First-principles data

Within HSE06, KLaSTe (space group R3m) is found to have a calculated lowest direct band-gap energy E_dir of 2.943 eV.

Within LDA, HfHgI6 (space group R-3) is found to have a bulk elastic modulus of 33 GPa.

CrFe4Pt (space group F-43m) was studied in r²SCAN, where its total magnetic moment per atom equals 2.56 μB/atom.

Ag2BGaO4 (space group I-4) was studied in N12-SX, where its calculated VBM–CBM gap equals 2.00 eV.

AsBa2F2SbZn2 (space group P4mm) was studied in PET-MAD-S 1.6 (machine-learned potential), where its Hill-averaged shear modulus GH equals 26.45 GPa, its Hill Young's modulus EH equals 67.06 GPa, its stiffness matrix element C11 equals 99.37 GPa, its stiffness matrix element C12 equals 17.92 GPa, its stiffness matrix element C13 equals 35.97 GPa and its stiffness matrix element C33 equals 59.58 GPa.

Within SOGGA, Co2GaRu (space group Fm-3m) is found to have a stiffness matrix element C12 of 207.9 GPa, a stiffness matrix element C44 of 134.9 GPa, a max. atomic spin moment ms of 1.463 μ_B and a Hill-averaged Poisson ratio of 0.353.

Within LDA, Mo2SSe2Te (space group R3m) (under biaxial strain of +2.4% in the (0001) plane) (remark: doubtful: the gap is so narrow that the bands may be crossed or inverted) is found to have a calculated VBM–CBM gap of 0.05 eV.

Within PBEsol, Ge2IrLaSi (space group I4mm) is found to have a lowest ω_opt(Γ) (< 0 if imaginary) of 101.5 1/cm, a phonon-limited basal-plane resistivity at 300 K of 24.80 micro-ohm cm, a 300 K lattice-scattering resistivity along c of 19.19 micro-ohm cm, an electron-phonon coupling parameter of 0.352 and an electron mean free path at 300 K of 8.909 nm.